Computed values

Within BEEF-vdW on rev-vdW-DF2 geometries, an ordered monolayer of the sulfonic acid C8H18O3S (R-SO3H → RSO3* + H*, R = octyl, H* on a surface anion) on bare α-Al2O3(0001) (2.56 molecules per nm², 1 per cell) (remark: not checked against measurements) is found to have a reaction energy per molecule (from the uncoated surface and the gas, negative if favourable) of -3.20 eV.